First-principles data

| crystal | system | functional | remark | result |
|---|---|---|---|---|
| the aqueous cleavage of the Si-H bond of Si(SiH3)(CH3)(OH)-H (a cluster model of silicon with carbon) by OH⁻ | 3 further explicit waters, etchant at 1 mol/L, associative path | PBE0-D3(BJ)/SMD//B3LYP-D4 | this method missed its lab check | ΔG‡ at 25 °C (maximum rise in G from the reactants or any prior minimum) 58.5 kJ/mol; per-bond log10 TST rate (rate in s⁻¹) for 1 M etchant at T = 25 °C 2.6 |
| amorphous HfO2 with 6.7×10¹⁴ OH/cm² | reaction Ru(tmm)(CO)3 → Ru(tmm)(CO)2* + CO (Ru(tmm)(CO)3 = tricarbonyl(trimethylenemethane)ruthenium) at a full inhibitor layer of butanethiol (bound by BuSH + OH* → C4H9S* + H2O; 3.3 per nm²), surface cell area 1.19 nm², p = 10 Pa | transition-state theory on optB88-vdW//r²SCAN+rVV10 | not checked against measurements; a structure isn't fully relaxed; from a constrained structure, not a true saddle; one patch of a glass that a learned potential made; the final products' energy is unknown; with estimated vibrations | log10 of the net turnover frequency in s⁻¹ at 150 °C, neglecting competing reactions -36.1; log10 of the net turnover frequency in s⁻¹ at 250 °C, neglecting competing reactions -29.3; log10 of the net turnover frequency in s⁻¹ at 350 °C, neglecting competing reactions -24.6 |